DFT results

NbCo₂Ni [R3̄m]; PBEsol (remark: without LO-TO splitting); ω_max(Γ) 294 cm⁻¹
Ru5Ni3 [P-6m2]; SevenNet-0 (machine-learned potential) (remark: without LO-TO splitting); ω_max(Γ) 284 cm⁻¹
ZrNbCGe [P-3m1]; PET-OMat-S (machine-learned potential) (remark: without LO-TO splitting); ω_max(Γ) 579 cm⁻¹
Bi₃S₄ [R3̄m]; rVV10 (remark: without LO-TO splitting); ω_max(Γ) 237 cm⁻¹
Na2CdSiSe4 [I-4]; PET-MAD-S 1.6 (machine-learned potential) (remark: without LO-TO splitting); ω_max(Γ) 407 cm⁻¹
NiBiTe [P3m1]; SevenNet-l3i5 (machine-learned potential) (remark: without LO-TO splitting); ω_max(Γ) 176 cm⁻¹
BeZn₃SeTe₃ [Cm]; PBEsol (remark: without LO-TO splitting); ω_max(Γ) 444 cm⁻¹
Au₃Ag₃In₂ [P3m1]; PET-OMat-S (machine-learned potential) (remark: without LO-TO splitting); ω_max(Γ) 155 cm⁻¹
ordered Mg₀.₅Hg₀.₅S [Cm]; PBEsol (remark: without LO-TO splitting); ω_max(Γ) 340 cm⁻¹
Ti₂MoNi [P4/mmm]; PBEsol (remark: without LO-TO splitting); ω_max(Γ) 309 cm⁻¹
Nb2CSi [P63/mmc]; PET-OMAD-S (machine-learned potential) (remark: without LO-TO splitting); ω_max(Γ) 612 cm⁻¹
GaAlS₂Se [Cm]; PET-OMat-S+D3(BJ) (machine-learned potential) (remark: without LO-TO splitting); ω_max(Γ) 492 cm⁻¹
Co2Pt3Ni [P-3m1]; PET-OMat-S (machine-learned potential) (remark: without LO-TO splitting); ω_max(Γ) 255 cm⁻¹
Mg₅Rh₄Ga₂ [P1̄]; PET-OMat-S (machine-learned potential) (remark: without LO-TO splitting); ω_max(Γ) 314 cm⁻¹
VPd2Ag [P4/mmm]; PBEsol (remark: without LO-TO splitting); ω_max(Γ) 276 cm⁻¹
LaYNiCu [Amm2]; PBEsol (remark: without LO-TO splitting); ω_max(Γ) 164 cm⁻¹